First-principles data

DFT-r2SCAN predicts that a Si dangling bond (backed by three Si) with added NH2 near the interface of HfO2 on Si(001) (in the silicon, 0.6 Å away from interface 1 with HfO2, top (001) face) (remark: one site in one model; the passivant also bonds to other atoms; this method missed its lab check) has a N–H interatomic distance, q = 0 of 1.014 Å, a harmonic N-H stretch frequency at charge 0 of 3501 1/cm, an anharmonic N-H stretch vibration wavenumber, q = 0 of 3350 1/cm, a N-D stretch frequency in the harmonic approximation, charge state 0 of 2558 1/cm and an anharmonic N-deuterium stretching vibrational frequency in the 0 charge state of 2477 1/cm.
DFT-r2SCAN predicts that a dangling bond on twofold Si-coordinated N with H added near the Si3N4/Si(001) interface (d_int = 4.1 Å (in a-Si3N4, from interface #2)) (remark: one site in one model; this method missed its lab check) has a N–H interatomic distance, q = 0 of 1.016 Å, a harmonic N-H stretch frequency at charge 0 of 3394 1/cm, an anharmonic N-H stretch vibration wavenumber, q = 0 of 3194 1/cm, a N-D stretch frequency in the harmonic approximation, charge state 0 of 2480 1/cm and an anharmonic N-deuterium stretching vibrational frequency in the 0 charge state of 2373 1/cm.
DFT-r2SCAN gives an N dangling bond (backed by two Al and one Ga) with added H near the interface of SiO2 on the polar faces of Al0.25Ga0.75N (1.0 Å inside Al0.25Ga0.75N from interface 2, SiO2/Al0.25Ga0.75N on the (000-1) N face) (remark: one site in one model; this method missed its lab check) a N–H interatomic distance, q = 0 of 1.027 Å, a harmonic N-H stretch frequency at charge 0 of 3343 1/cm, an anharmonic N-H stretch vibration wavenumber, q = 0 of 3184 1/cm, a N-D stretch frequency in the harmonic approximation, charge state 0 of 2443 1/cm and an anharmonic N-deuterium stretching vibrational frequency in the 0 charge state of 2357 1/cm.
DFT-r2SCAN gives a regular Si-Si bond with added NH near the interface of SiO2 on Si(001) (model 3) (1.6 Å deep in Si, measured from interface 1) (remark: one site in one model; this method missed its lab check) a N–H interatomic distance, q = 0 of 1.014 Å, a harmonic N-H stretch frequency at charge 0 of 3509 1/cm, an anharmonic N-H stretch vibration wavenumber, q = 0 of 3359 1/cm, a N-D stretch frequency in the harmonic approximation, charge state 0 of 2564 1/cm and an anharmonic N-deuterium stretching vibrational frequency in the 0 charge state of 2484 1/cm.